When tricarbonyl(trimethylenemethane)ruthenium adsorbed on a full inhibitor layer of butyltrihydroxysilane (bound by Si(nBu)(OH)3 → SiC4H11O3* + H*; 2.8 per nm²), less one molecule per cell, on methylated amorphous SiO2 with 2.8 Si-CH3/nm² and 1.4 OH/nm² (model of SiOCH) (1.45 nm² cell) is calculated with transition-state theory on r2SCAN+rVV10 (remark: not checked against measurements; one patch of a glass that a learned potential made; the slab may have a lower form; with estimated vibrations), the Arrhenius activation energy of molecular desorption at 250 °C is 0.70 eV, the log10 of the attempt frequency for molecular desorption in s⁻¹ at 250 °C is 17.6, the base-10 logarithm of the rate constant for desorption of the intact molecule in s⁻¹ at 150 °C is 9.2, the base-10 logarithm of the rate constant for desorption of the intact molecule in s⁻¹ at 250 °C is 10.8 and the base-10 logarithm of the rate constant for desorption of the intact molecule in s⁻¹ at 350 °C is 11.9.